Within HSE06, a neutral Ni vacancy in Pt2NiCu5 [Pbam] (32-atom cell, from the pure elements) (remark: doubtful: it includes the strain energy of another functional's geometry) is found to have a defect formation enthalpy ΔHf of 0.81 eV.

Within optPBE-vdW, a (101) film of MgZr2Au3 (about 12 Å thick ({301} on the underlying tetragonal axes), with Cu for the outermost Au) is found to have a DOS near EF (about ±0.2 eV) of 0.795 states/eV per atom.

In_Sn in K2TaSnO6 [#225] (substitution level 1/4) was studied in PBEsol, where its DOS near EF (about ±0.4 eV) equals 0.605 states/eV per atom.

Within SCAN, Hg_Cu in BaCu2GeSe4 [#152] (substitution level 1/6) (remark: doubtful: it includes the strain energy of another functional's geometry) is found to have a substitution energy of 0.88 eV.

Zr4PtAg [#123] was studied in r2SCAN+SOC (remark: doubtful: it includes the strain energy of another functional's geometry), where its enthalpy of formation equals -0.44 eV atom⁻¹.

Within PBEsol, Sr2Au2Ge3 [#63] (remark: without LO-TO splitting) is found to have a highest Γ-point phonon frequency of 263 cm-1.

Within PBEsol, scheelite-type LuVO4 [#88] is found to have an electron band mass of 2.04 m_e.

Within mBEEF, the (110) surface of ordered HgS0.5Te0.5 [#122] (thickness t = 8.8 Å) (remark: doubtful: it includes the strain energy of another functional's geometry) is found to have a surface energy per unit area of 0.11 J m⁻².

Within vdW-DF-cx, the (100) surface of La5CoAu2 [#55] (thickness t = 9.0 Å) is found to have a workfunction of 1.69 eV.

TaWN [#129] was studied in PBEsol, where its DOS near EF (about ±0.4 eV) equals 0.268 states/eV per atom.

Within PBEsol, Mo_W in WIrO6 [#225] (substitution level 1/4) (remark: doubtful: the cells may be in different spin or electronic states, so their differences needn't come from the stated change) is found to have a DOS near EF (about ±0.4 eV) of 0.466 states/eV per atom.

VMoS2Se2 [#8] was studied in r2SCAN+D3(BJ), where its DOS near EF (about ±0.4 eV) equals 0.186 states/eV per atom, its spin polarization near EF equals -47.04 % and its largest local magnetic moment (spin contribution) equals 1.005 μ_B.